Computed values

When the reaction Hf(N(CH3)2)2(NH2)(Cp)* → Hf(N(CH3)2)(NH2)(Cp)* + N(CH3)2* on Hf/N-terminated HfN(100) is calculated with optB88-vdW//rev-vdW-DF2 (remark: this method puts whole depositions too far uphill), the surface reaction energy ΔE, each adsorbate in its own cell is -0.19 eV. We ran r2SCAN+rVV10 on the reaction Zn-O + HCl → Zn-Cl + H-O of one molecule with one Zn-O bond in a-InGaZnO4 (at one 2.01 Å bond picked as typical, with the attacked Zn bonded to 4 O, and the leaving O to 2 Zn and 2 In at angles of 107°, 118° and 127° to the bond) (remark: this method missed its lab check on reaction energies; a learned potential made the glass; other bonds change too; the search is unsure in glasses with a metal; the molecule falls apart with no barrier; includes a lasting rearrangement of the glass) and found that its reaction energy relative to the gas-phase molecule and the pristine glass (negative = exothermic) is 0.13 eV. We ran optB88-vdW//rev-vdW-DF2 on the reaction Cu(CH3)* → Cu* + CH3* on Al/Cu-terminated η2-CuAl(001) (axes b < c < a) (remark: this method puts whole depositions too far uphill) and found that its surface reaction energy ΔE, each adsorbate in its own cell is 0.00 eV. We ran rev-vdW-DF2 on the reaction Ni(tmeda)(CH3)Cl* + H* → Ni(tmeda)Cl* + CH4* on Al-terminated Ni2Al3(10-11) (tmeda: tetramethylethylenediamine) (remark: this method puts whole depositions too far uphill; a bond is so stretched that an adsorbate may be little more than its pieces) and found that its surface reaction energy ΔE, each adsorbate in its own cell is -0.35 eV. When the reaction WF6 → WF5* + F* (dissociative adsorption) on unpassivated Ti(0001) surface (1.19 nm² cell) is calculated with r2SCAN+rVV10 (remark: not checked against measurements; other bonds change too; r2SCAN+rVV10's magnetism here may be an artefact), the reaction energy relative to the separated reactants is -8.80 eV. We ran optB88-vdW//rev-vdW-DF2 on the elementary step CH2C(CH2)NCH* → CH2C(CH2)N* + CH* over (Ni,Si)-terminated NiSi(010) indexed with b < a < c (remark: not checked against measurements) and found that its surface reaction energy ΔE, each adsorbate in its own cell is -0.58 eV. We ran HSE06-D3(BJ)//r2SCAN+rVV10 with a ωB97M-V cluster correction on the etch step (*N)2SiCl2 + HCl(g) → (*N)SiCl3 + *NH (HCl breaking the Si-N back bond; once the site has reacted with 1 HCl; the site also has a dative bond to *NH2) on β-Si3N4(0001) (Cl: 6.0 nm⁻², NH: 6.0 nm⁻²) (1.50 nm² cell) (remark: not checked against measurements; includes the relief of any strain from the step before; other bonds change too) and found that its reaction energy from separated reactants to product is -1.23 eV. We ran ωB97M-V//r2SCAN+rVV10 on the etch step *Ga + *SbH2 + HF(g) → *Ga-F + SbH3(g) (HF turning SbH2 into SbH3; once the site has reacted with 2 HF) on bare GaSb(110) (1.58 nm² cell) (remark: not checked against measurements; other bonds change too; the reference surface relaxed to a lower form) and found that its ΔE (separated reactants → separated products, best site) is -0.07 eV. We ran rev-vdW-DF2 on the dissociation of adsorbed Si3H8 into adsorbed SiH3SiH2 and SiH3 on the Co/Si-terminated CoSi(100) surface bearing 8.5 Cl atoms per nm² (1.17 nm² cell) (remark: not checked against measurements; the surface itself rearranges; it may split as it lands; the layer rearranges into a higher form than its reference, and a lower one may exist) and found that its surface reaction energy ΔE, each adsorbate in its own cell is 0.76 eV. When the reaction Al(CH3CH(CH2)CH3)(Me-amd)* → Al(Me-amd)* + CH3CH(CH2)CH3* on Al-terminated NiAl(100) (Me-amd: N,N'-dimethylacetamidinate) is calculated with r2SCAN+rVV10//rev-vdW-DF2 (remark: this method puts whole depositions too far uphill), the surface reaction energy ΔE, each adsorbate in its own cell is 0.00 eV. When the reaction Si-O + CH3OH → Si-OCH3 + H-O of one molecule with one Si-O bond in borophosphosilicate glass with three B and two P to 14 Si (modelled as Si28B6P4O75) (at one 1.62 Å bond picked as typical, with the attacked Si bonded to 4 O, and the leaving O to 2 Si at an angle of 143° to the bond) is calculated with PBE0-D3(BJ) on r2SCAN+rVV10 geometries (remark: the same calculation in r2SCAN+rVV10 missed its lab check on reaction energies; the glass is a bond-switching model), the reaction energy relative to the gas-phase molecule and the pristine glass (negative = exothermic) is 0.58 eV. We ran rev-vdW-DF2//r2SCAN+rVV10 on the etch step *NH2 + *NH → *N + NH3(g) (NH3 forming from NH2 and a neighbouring NH; once the site has reacted with 3 HBr) on bare β-Mo2N(001) (1.44 nm² cell) (remark: not checked against measurements; its electronic state is in doubt; other bonds change too; r2SCAN+rVV10's magnetism here may be an artefact; the initial surface may have a lower form; the surface is metastable, as it has a lower form) and found that its reaction energy including product desorption is 1.33 eV and its reaction energy to the adsorbed products, before desorption is 0.29 eV. When the reaction Si2H6* + Cl* → SiH3SiH2* + HCl* on Si-terminated TaSi2(10-12) precovered with 9.2 Cl per nm² (1.53 nm² cell) is calculated with rev-vdW-DF2 (remark: not checked against measurements; the surface itself rearranges; the layer rearranges into a lower form than its reference; it may split as it lands; the layer rearranges into a higher form than its reference, and a lower one may exist; an adsorbed state may be short-lived; the layer has a lower arrangement that the search missed; may include a further rebuilding of the surface; the layer is metastable), the surface reaction energy ΔE, each adsorbate in its own cell is 0.81 eV. We ran r2SCAN+rVV10//rev-vdW-DF2 on CH3CH2OH* dissociation into CH3CHOH* + H* on the Mo(110) surface at an acac coverage of 2.3 nm⁻² (1.75 nm² cell, acac: acetylacetonate) (remark: not checked against measurements; the layer has a lower arrangement that the search missed) and found that its surface reaction energy ΔE, each adsorbate in its own cell is -0.29 eV. We ran r2SCAN+rVV10//rev-vdW-DF2 on the CCCO* fragmentation step giving C2* + CO* on an Rh(100) slab (remark: not checked against measurements) and found that its surface reaction energy ΔE, each adsorbate in its own cell is -0.52 eV. We ran ωB97M-V//r2SCAN+rVV10 on the etch step *Sr + *OH + HF(g) + HF(g) → *Sr-F + HF(g) + H2O(g) (HF turning OH into H2O, with a second HF as the proton's relay, with its F going to Sr) on hydroxylated SrO-terminated (001) surface of tetragonal SrTiO3 with 3.3 Sr–Sr bridging OH/nm² and 3.3 lattice OH/nm² (1.21 nm² cell) (remark: not checked against measurements; the surface is metastable, as it has a lower form) and found that its ΔE (separated reactants → separated products, best site) is -0.79 eV. When the reaction SiH3* + H* → SiH2* + H2(g) (elimination from an adsorbed fragment; the group's H leaves with the other site's H) at two bonded surface atoms (In-H and N-SiH3) on otherwise adsorbate-free InN(10-10) surface (1.61 nm² cell) is calculated with rev-vdW-DF2//r2SCAN+rVV10 (remark: not checked against measurements), the ΔE_rxn (separated products) is 1.87 eV, the reaction energy to the adsorbed products, before desorption is 1.74 eV and the product desorption energy is 0.13 eV. When the reaction SiH2Cl2* → SiH2Cl* + Cl* on Ru/Si-terminated CsCl-type RuSi(110) precovered with 14.4 Si per nm² (0.97 nm² cell) is calculated with optB88-vdW//rev-vdW-DF2 (remark: not checked against measurements; the surface itself rearranges), the surface reaction energy ΔE, each adsorbate in its own cell is -0.60 eV. We ran optB88-vdW//rev-vdW-DF2 on the reaction SiH3CH3* → SiH2CH3* + H* on Si-terminated PtSi(011) (axes b < a < c) precovered with 15.8 Si per nm² (1.58 nm² cell) (remark: not checked against measurements; the surface itself rearranges; the layer rearranges into a lower form than its reference; an adsorbed state may be short-lived; the search may have missed a lower arrangement of the layer) and found that its surface reaction energy ΔE, each adsorbate in its own cell is -1.48 eV. When the decomposition of surface-bound CCCH(O)O to surface-bound CCCHO and oxygen adatom on Ir(100) is calculated with r2SCAN+rVV10//rev-vdW-DF2 (remark: not checked against measurements), the surface reaction energy ΔE, each adsorbate in its own cell is -0.78 eV. We ran optB88-vdW//rev-vdW-DF2 on the reaction Al(acac)(CH3)2* → Al(acac)(CH3)* + CH3* on Al/Cu-terminated θ-CuAl2(101) (acac: acetylacetonate) (remark: this method puts whole depositions too far uphill) and found that its surface reaction energy ΔE, each adsorbate in its own cell is -0.45 eV. We ran rev-vdW-DF2 on the reaction CH2* → CH* + H* on Al-terminated D023-ZrAl3(110) (remark: not checked against measurements) and found that its surface reaction energy ΔE, each adsorbate in its own cell is 0.40 eV. When the reaction Si-H + H2S → Si-SH + H2 of one molecule with one Si-H bond in Si40C44H60 model of a-SiC:H at 42 at% H (at one 1.49 Å bond picked as typical, with the attacked Si bonded to 2 H and 2 C, and the leaving H to 1 Si) is calculated with rev-vdW-DF2 on r2SCAN+rVV10 geometries (remark: the same calculation in r2SCAN+rVV10 missed its lab check on reaction energies; the glass is a bond-switching model), the E(reacted glass) + E(gas-phase by-product) − E(pristine glass) − E(gas-phase reactant) is 0.17 eV. When the reaction Co(CH3C(O)CHC(CH2)O)(acac)2* → Co(acac)2* + CH3C(O)CHC(CH2)O* on Al/Co-terminated CoAl(110) (acac: acetylacetonate) is calculated with rev-vdW-DF2 (remark: this method puts whole depositions too far uphill; close to its periodic image, so may depend on the cell's size; the program warned about an electronic state), the surface reaction energy ΔE, each adsorbate in its own cell is -1.16 eV. We ran rev-vdW-DF2 on r2SCAN+rVV10 geometries on the reaction B-O + HCl → B-Cl + H-O of one molecule with one B-O bond in borosilicate glass (BSG) with 4 B atoms per 15 Si atoms (Si30B8O72 cell) (at one 1.36 Å bond picked for a low transition state, with the attacked B bonded to 3 O, and the leaving O to 1 B and 1 Si at an angle of 138° to the bond) (remark: the same calculation in r2SCAN+rVV10 missed its lab check on reaction energies; the glass is a bond-switching model; the attacked bond doesn't fully break) and found that its reaction energy relative to the gas-phase molecule and the pristine glass (negative = exothermic) is 0.01 eV. We ran rev-vdW-DF2//r2SCAN+rVV10 on the etch step (*Ge)GeF3 + HCl(g) → *GeH + GeClF3(g) (HCl breaking the last Ge-Ge back bond; once the site has reacted with 2 F2) on Ge(111), with one F on each top Ge atom (1.25 nm² cell) (remark: not checked against measurements; an adsorbed atom starts beneath the surface; other bonds change too) and found that its reaction energy from the separated reactants to the separated products is 0.70 eV and its final-state energy before desorption, relative to the separated reactants is 0.22 eV. When cyclo[C(CO)CHCHCHCH](ads) + O(ads) → cyclo[C(CO)CCHCHCH](ads) + OH(ads) on Pt(111) is calculated with rev-vdW-DF2 (remark: not checked against measurements), the surface reaction energy ΔE, each adsorbate in its own cell is 0.68 eV. When the reaction La-O + H2 → La-H + H-O of one molecule with one La-O bond in amorphous LaAlO3 (at one 2.68 Å bond picked as typical, with the attacked La bonded to 6 O, and the leaving O to 1 Al and 3 La at angles of 92°, 100° and 141° to the bond) is calculated with r2SCAN+rVV10 (remark: this method missed its lab check on reaction energies; a learned potential made the glass; other bonds change too; the search is unsure in glasses with a metal; the attacked bond doesn't fully break), the reaction energy relative to the gas-phase molecule and the pristine glass (negative = exothermic) is 1.40 eV. When the reaction Cl* + H* → HCl(g) (recombinative desorption) at neighbouring atoms of two dimers in one row (Si-Cl and Si-H) on otherwise H-covered Si0.25Ge0.75(001)-2×1, strained to the lattice of Si (−3.0%) (2.36 nm² cell) is calculated with RPBE//r2SCAN+rVV10 (remark: not checked against measurements; one random arrangement of the alloy), the ΔE_rxn (separated products) is 2.79 eV. We ran optB88-vdW//rev-vdW-DF2 on iodine transfer from adsorbed SiI3N(C(CH3)(NCH3))(CH3) to the Co/Si-terminated CoSi2(110) surface leaving adsorbed SiI2N(C(CH3)(NCH3))(CH3) (remark: not checked against measurements; a lower, chelated state may have been missed) and found that its surface reaction energy ΔE, each adsorbate in its own cell is -2.17 eV. We ran optB88-vdW//rev-vdW-DF2 on the reaction AlH(CH3)2* → AlH(CH3)* + CH3* on Al-terminated γ-TiAl(110) precovered with 3.7 CH3CH(CH3)O per nm² (1.37 nm² cell) (remark: this method puts whole depositions too far uphill; an adsorbed state may be short-lived; the layer rearranges into a higher form than its reference, and a lower one may exist; the search may have missed a lower arrangement of the layer) and found that its surface reaction energy ΔE, each adsorbate in its own cell is -0.51 eV. When the reaction O-H* + Hf(NEtMe)4 → O-Hf(NEtMe)3* + HNEtMe (first ligand exchange) on hydroxylated monoclinic-phase HfO2(-111) at 2.3 terminal OH, 2.3 bridging OH and 2.3 H2O per nm² (1.31 nm² cell) is calculated with rev-vdW-DF2//r2SCAN+rVV10 (remark: not checked against measurements; other bonds change too), the reaction energy from separated reactants to separated products is -0.54 eV and the gaseous product desorption energy is 0.81 eV.